DFT results

Pd8Ge2Te (C2/m, #12) by r²SCAN → unscreened plasma energy of free electrons 4.42 eV, least unscreened plasma energy over polarisations 3.69 eV, lowest plasmon 15.34 eV, plasmonic quality −ε1/ε2 at 633 nm 0.26, sunlight absorbed by an opaque piece 40 %, daylight through a 10 nm film 29 %
NpB6 (Pm-3m, #221) by r²SCAN → magnetic moment 0.00 μB/atom
Sr4Au3Al (Pmm2, #25) by r²SCAN → absorption of a small sphere in water (400 to 700 nm) 39 μm²/μm³, absorption of a small sphere in water (700 to 1350 nm) 7.3 μm²/μm³
C9H6O4 (P21/c, #14) by r2SCAN+rVV10 → formation energy -0.34 eV/atom